DFT results

TiMnIrRu (F-43m) was studied in r²SCAN, where its average volume per atom equals 14.2 Å³ per atom.

Ba3WO6 (Fm-3m) was studied in r²SCAN, where its lattice parameter a equals 8.860 Å, its density equals 6.608 g/cc and its mean nearest-neighbour distance equals 2.228 Å.

Within GGA-PBEsol, a 2D slab of GeBiSbTe4 (+2.4% in-plane biaxial strain) (remark: doubtful: the gap is so narrow that the bands may be crossed or inverted) is found to have a calculated bandgap of 0.14 eV.

Within MS-B86bl, Mg2MnPN4 (Fmm2) is found to have a maximum atom-resolved spin moment of 3.548 μ_B.

VMoS2Se2 (R3m) ((0001) plane strained biaxially by -2.4%) was studied in r2SCAN+D3(BJ), where its lattice parameter a equals 3.165 Å, its lattice constant c equals 37.84 Å, its density equals 5.598 g/cc, its mean nearest-neighbour distance equals 2.400 Å, its distance from sulfur to the closest atom in its first coordination shell equals 2.325 Å and its longest S–X distance (X = first-shell neighbor) equals 2.389 Å.

Within SCAN+rVV10, MnMgGe (I4mm) is found to have a net magnetic moment μ of 0.96 μB per atom.

SrAuNiBiSb (P4/nmm) was studied in GGA-PBEsol, where its average volume per atom equals 23.2 Å³ per atom.

BaSrSbI (R3m) was studied in SevenNet-0 (machine-learned potential) (remark: without LO-TO splitting), where its highest-frequency Γ mode without LO–TO splitting equals 121 1/cm.

V2Cr2Al5 (Immm) ((001) plane strained biaxially by +2%) was studied in r²SCAN, where its net magnetic moment μ equals 0.16 μB per atom.

Within r²SCAN, Sc3HfN4 (Cmmm) (ε = -3% along [001], all other strain components zero) is found to have a DOS near EF (about ±0.2 eV) of 0.134 states/eV per atom, a strain energy per atom of 16.43 meV per atom and an axial stress under uniaxial loading (tensile positive) of -15.53 GPa.

GdY3Lu4O12 (Pm) was studied in HSE, where its conduction-band effective mass equals 0.45 m_0.

LaYMnRh2 (Pmmn) was studied in GGA-PBEsol, where its heat of formation equals -0.47 eV/atom.

NbIr2Ru (Cmcm) (constrained to the NbIr2Co lattice) was studied in GGA-PBEsol, where its mean nearest-neighbour distance equals 2.659 Å and its mean Ru-site bond distance (CN = 12) equals 2.681 Å.

HfTiTe4 (C2/m) was studied in HSE06+D3(BJ) (remark: doubtful: it includes the strain energy of another functional's geometry), where its heat of formation equals -0.87 eV/atom.

Within PBEsol+DMFT, SrNb2S6 (P-31m) is found to have a largest persistent d-electron local moment in the paramagnet of 0.045 μ_B and a largest equal-time local magnetic moment of any d shell of 1.609 μ_B.

RbLi2BrCl2 (Immm) (under uniaxial strain of -1.6% in the [010] direction) was studied in HSE, where its calculated bandgap equals 6.14 eV.

K3AlF6 (I4/mmm) was studied in GGA-PBEsol, where its conduction-band effective mass equals 0.58 m_0.

Ca2ScPd4Ge3 (P-4m2) was studied in GGA-PBEsol, where its DOS near EF (about ±0.2 eV) equals 0.525 states/eV per atom, its isotropic shear modulus μ (Hill approximation) equals 29.16 GPa, its E_VRH equals 79.64 GPa, its elastic constant C11 equals 126.1 GPa, its elastic constant C12 equals 66.48 GPa and its elastic constant C13 equals 93.30 GPa.

Within r²SCAN, Be3HgS4 (P-43m) is found to have an average volume per atom of 17.0 Å³ per atom.

Ag2AuCu5 (Immm) was studied in r²SCAN, where its heat of formation equals 0.05 eV/atom.

Within BEEF-vdW, Ge5Si4C (Imm2) (under an applied pressure of 10 GPa) is found to have a DOS near EF (about ±0.2 eV) of 0.047 states/eV per atom.

Within GGA-PBEsol, Ag3SH2 (Immm) is found to have a DOS near EF (about ±0.2 eV) of 0.133 states/eV per atom.

Within GGA-PBEsol, Hf2MnCdC (P4/mmm) is found to have a bulk modulus B of 179 GPa.

CsRbAg6Te4 (C2/m) (+0.8% uniaxial strain along [001]) was studied in GGA-PBEsol, where its strain energy per atom equals 0.095 meV per atom and its axial stress under uniaxial loading (tensile positive) equals 0.109 GPa.